Computed values

We ran r2SCAN+rVV10 on interstitial O near the interface of amorphous HfO2 on monolayer WS2 (3.7 Å into the amorphous HfO2 from interface 2, bonded to 2 Hf at charge 0, bonded to 4 Hf at charge -2) (remark: one site in one model; one charge is only metastable; includes a wider rearrangement of the stack; its depth differs with its charge; the same calculation in HSE06 missed its lab check) and found that its E_t − E_V (-1/-2, ML WS2) is -0.11 eV.